First-principles data

When NbRuSi (space group P-62m) is calculated with r2SCAN meta-GGA, the density is 8.36 g/cm³, the energy above competing phases is 31 meV/atom, the cohesive energy is 6.50 eV/atom and the states at Fermi level is 0.79 per eV per atom.

We ran DFT-LDA on Gd(OH)3·H2O (space group P2_1) (compare: mixture) and found that its volume in LDA is 7.59 Å³ per atom, its formation energy in LDA is -1.932 eV per atom and its largest moment on an atom in LDA is 6.81 μB.

We ran DFT (PBEsol) on Ti3Sb (space group Pm-3n) and found that its net magnetic moment is 0.00 μB/atom.

We ran r2SCAN meta-GGA on CuHg2AsSe4 (space group Cm) and found that its net magnetic moment is 0.00 μB/atom.